DFT results

Within HSE, an oxygen vacancy close to the interface between nitrided SiO$_{2}$ and Si(001) (at a depth of 5.4 Å in amorphous SiO$_{2}$ from interface 1, 2-fold coordinated by Si) (remark: one site in one model; shallow levels aren't counted) is found to have an equilibrium charge state for any Fermi level position in the Si gap of 0.00 e.